Calculated properties

A C interstitial paired with a C interstitial in 4H-SiC (μ_tot(q = +1) = 1 μB, μ_tot(q = 0) = 0 μB) was studied in HSE06 (remark: such energies were too low in their lab check), where its vertical transition energy for radiative electron capture, initial charge state +1 equals 1.90 eV, its vertical optical transition energy for electron ionization at q = 0 equals 2.86 eV, its Eem for hole capture at q = 0 (vertical, if radiative) equals 0.28 eV and its vertical optical transition energy for hole ionization at q = +1 equals 1.24 eV.

Hf-site Al paired with Hf-site Al in baddeleyite-type HfO2 (total magnetic moment 1 μB for q = -1 and 0 μB for q = -2, metastable configuration at q = -2) was studied in DD-r2SCAN (remark: one charge is never the lowest (negative U); such values missed their lab check), where its vertical transition energy for radiative electron capture, initial charge state -1 equals 2.76 eV and its vertical optical transition energy for electron ionization at q = -2 equals 6.10 eV.